Computed values

Compound & Space group & Case & Functional & Remark & Result & experiment \\
\hline
indium(III) phosphide & - & uniaxially strained by +2% along [111], zero transverse strain & DFT (PBEsol) & - & directional harmonic mean hole mass ⟨1/m$_{h}$*⟩⁻¹ 0.091 m₀; strain energy E$_{s}$ 3.812 meV atom⁻¹; uniaxial stress (tension positive) 2.409 GPa & unstrained InP (F-43m): hole mass 0.56 m_e (300 K) \\
ScPb$_{2}$NbO$_{6}$ (scandium lead niobium oxide) & Amm2, #38 & - & DFT (PBE) & - & directional harmonic mean hole mass ⟨1/m$_{h}$*⟩⁻¹ 0.632 m₀ & - \\
wolframite-type indium orthoniobate & - & [001], [010] shear strain component = +1.8% & DFT (PBE) & doubtful & directional harmonic mean hole mass ⟨1/m$_{h}$*⟩⁻¹ 2.165 m₀ & - \\
BaSrZr2O6 & I-42m & - & r2SCAN meta-GGA & doubtful & directional harmonic mean hole mass ⟨1/m$_{h}$*⟩⁻¹ 2.401 m₀ & - \\
hexagonal diamond (carbon) & - & - & DFT (PBEsol) & - & directional harmonic mean hole mass ⟨1/m$_{h}$*⟩⁻¹ 0.456 m₀ & C (diamond, Fd-3m): hole mass 1.1 m_e (300 K) \\
FeAsI & Pmn2$_{1}$, #31 & - & DFT (PBEsol) & doubtful: the gap is so narrow that the bands may be inverted & directional harmonic mean hole mass ⟨1/m$_{h}$*⟩⁻¹ 0.673 m₀ & - \\
TiSi2N4 & Pm & at 10 GPa & GFN1-xTB (tight binding) & doubtful: it relaxed to a cell whose proportions differ from the given one's by over 8% & directional harmonic mean hole mass ⟨1/m$_{h}$*⟩⁻¹ 1.363 m₀ & - \\
KCoO$_{4}$ (potassium cobalt oxide) & I4$_{1}$/a, #88 & - & DFT (PBE) & doubtful & directional harmonic mean hole mass ⟨1/m$_{h}$*⟩⁻¹ 5.913 m₀; largest atomic spin magnetic moment 0.890 μ_B & - \\
HfZrO4 & P-4m2 & at 6 GPa & r2SCAN meta-GGA & doubtful & directional harmonic mean hole mass ⟨1/m$_{h}$*⟩⁻¹ 1.198 m₀ & - \\
PbTi2SnO6 & P4/mmm & - & DFT (PBEsol) & - & directional harmonic mean hole mass ⟨1/m$_{h}$*⟩⁻¹ 0.395 m₀ & - \\
MgZn2O3 & Cm & - & DFT (PBE) & - & directional harmonic mean hole mass ⟨1/m$_{h}$*⟩⁻¹ 0.696 m₀ & - \\
cubic perovskite calcium zirconium oxide & - & external pressure of 4.5 GPa & DFT-LDA & doubtful & directional harmonic mean hole mass ⟨1/m$_{h}$*⟩⁻¹ 1.196 m₀ & - \\
Zn$_{6}$SSe$_{5}$ & Cm, #8 & - & DFT-LDA & - & directional harmonic mean hole mass ⟨1/m$_{h}$*⟩⁻¹ 0.273 m₀ & - \\
Ba2SrZr2SnO9 & P3m1 & +2% biaxial strain in the (0001) plane, other dimensions held & DFT (PBE) & - & directional harmonic mean hole mass ⟨1/m$_{h}$*⟩⁻¹ 1.270 m₀; mean in-plane stress σ$_{∥}$ (positive = tensile) 6.352 GPa & - \\
Zn2As2O7 & C2/m & - & DFT (PBE) & - & directional harmonic mean hole mass ⟨1/m$_{h}$*⟩⁻¹ 1.663 m₀ & - \\
K2NiF4-type C2S & I4/mmm, #139 & +1% isotropic strain within the (110) plane & DFT (PBEsol) & doubtful & directional harmonic mean hole mass ⟨1/m$_{h}$*⟩⁻¹ 1.068 m₀ & - \\
WMo$_{3}$O$_{12}$ (tungsten molybdenum oxide) & - & 2D sheet & DFT (PBE) & - & directional harmonic mean hole mass ⟨1/m$_{h}$*⟩⁻¹ 1.208 m₀ & - \\
CaMg3H8 & Immm & at 3 GPa & GLLB-SC & - & directional harmonic mean hole mass ⟨1/m$_{h}$*⟩⁻¹ 1.075 m₀ & - \\
Li$_{3}$ScAs$_{2}$Mo$_{2}$O$_{14}$ & P-1, #2 & same cell size and shape as Li$_{3}$AlAs$_{2}$Mo$_{2}$O$_{14}$ & DFT (PBE) & doubtful & directional harmonic mean hole mass ⟨1/m$_{h}$*⟩⁻¹ 3.791 m₀ & - \\
PbHgSe2 & R3m & - & rev-vdW-DF2 & - & directional harmonic mean hole mass ⟨1/m$_{h}$*⟩⁻¹ 0.158 m₀ & - \\
SnSi$_{5}$C$_{6}$ & P3m1, #156 & - & LAK & - & directional harmonic mean hole mass ⟨1/m$_{h}$*⟩⁻¹ 0.625 m₀ & - \\
spinel cadmium aluminum oxide & - & under uniaxial strain of +1.6% in the [001] direction & DFT (PBEsol) & doubtful & directional harmonic mean hole mass ⟨1/m$_{h}$*⟩⁻¹ 0.996 m₀ & - \\
CdHg$_{2}$Zn$_{2}$S$_{5}$ (cadmium mercury zinc sulfide) & Imm2, #44 & - & revTPSS & - & directional harmonic mean hole mass ⟨1/m$_{h}$*⟩⁻¹ 0.261 m₀ & - \\
PbCdS$_{2}$ (lead cadmium sulfide) & P3m1, #156 & external pressure of 0.5 GPa & GLLB-SC & doubtful & directional harmonic mean hole mass ⟨1/m$_{h}$*⟩⁻¹ 0.843 m₀ & - \\
Ga$_{3}$PAs$_{2}$ & P3m1, #156 & - & DFT-LDA & - & directional harmonic mean hole mass ⟨1/m$_{h}$*⟩⁻¹ 0.114 m₀ & - \\
Cd6STe5 & P-4m2 & - & DFT-LDA & - & directional harmonic mean hole mass ⟨1/m$_{h}$*⟩⁻¹ 0.113 m₀ & - \\
Ge$_{2}$N$_{2}$O & Cmc2$_{1}$, #36 & (010) biaxial strain, ε$_{∥}$ = -3%, ε$_{⊥}$ = 0 & DFT (PBE) & doubtful & directional harmonic mean hole mass ⟨1/m$_{h}$*⟩⁻¹ 1.444 m₀; strain energy E$_{s}$ 19.14 meV atom⁻¹ & - \\
WMo$_{3}$S$_{8}$ (tungsten molybdenum sulfide) & Imm2, #44 & -1.2% isotropic strain within the (010) plane & PBE+D3(BJ) & - & directional harmonic mean hole mass ⟨1/m$_{h}$*⟩⁻¹ 0.753 m₀; strain energy E$_{s}$ 4.668 meV atom⁻¹; mean in-plane stress σ$_{∥}$ (positive = tensile) -3.534 GPa & - \\
thortveitite-type indium digermanate & C2/m, #12 & [100], [010] shear strain component = +5.4% & DFT (PBE) & - & directional harmonic mean hole mass ⟨1/m$_{h}$*⟩⁻¹ 1.280 m₀ & - \\
zirconium titanate & Pmmn, #59 & - & r2SCAN meta-GGA & doubtful & directional harmonic mean hole mass ⟨1/m$_{h}$*⟩⁻¹ 1.225 m₀ & - \\
Hf$_{2}$ZrTiO$_{8}$ (hafnium zirconium titanium oxide) & Cm, #8 & -2% isotropic strain within the (010) plane & r2SCAN meta-GGA & - & directional harmonic mean hole mass ⟨1/m$_{h}$*⟩⁻¹ 2.623 m₀; strain energy E$_{s}$ 13.07 meV atom⁻¹; mean in-plane stress σ$_{∥}$ (positive = tensile) -7.890 GPa & - \\
Ti$_{2}$Si$_{3}$C$_{5}$ & R3m, #160 & -1.2% isotropic strain within the (0001) plane & DFT (PBEsol) & doubtful & directional harmonic mean hole mass ⟨1/m$_{h}$*⟩⁻¹ 0.761 m₀ & - \\